Simulation summary

Formula, Symmetry, System, Method, Remark, Result
Na1 O2, -, "thin (010)-oriented layer, thickness ≈ 8 Å, C substituted for the outermost O", optB86b-vdW, -, work function 3.25 eV
Li2MnO2, P-3m1, "(0001) surface, 15.7 Å film", GGA-PBE, -, net magnetic moment 1.00 μB/atom
L12 TiCo3, Pm-3m, -, r²SCAN, doubtful, density of states within about 0.2 eV of the Fermi level 0.794 states/eV per atom; mean Fermi velocity 2.915 10⁵ m/s; spin polarisation near the Fermi level -91.60 %; largest spin moment on one atom 1.288 μB
Mo1 S2 Se2 Ta1, P3m1, "iodine incorporated on the sulfur sublattice (next to 3 Ta), 1 out of 8", PBE+D3(BJ), -, lattice constant a 3.309 Å; lattice constant c 12.62 Å; mean distance from the doped site to its 3 nearest neighbours 2.815 Å; change in volume per atom 3.327 %
Hf3 S4 Se2, P-3m1, "neutral selenium-on-sulfur antisite defect (site 1 of 2), vs. pure elements, 36 atoms/cell", PBE+D3(BJ), -, formation energy 0.55 eV
γ-TiCu, -, "(110)-oriented surface, film thickness 4.4 Å", LDA, -, density of states within about 0.2 eV of the Fermi level 1.238 states/eV per atom
Ti2CSn MAX phase, P6_3/mmc, "neutral hydrogen interstitial defect, vs. pure elements, 32 atoms/cell", MACE-MPA-0 (machine-learned potential), -, formation energy 0.21 eV
Ag3Sb, Pmm2, -, rSCAN, -, density of states within about 0.4 eV of the Fermi level 0.293 states/eV per atom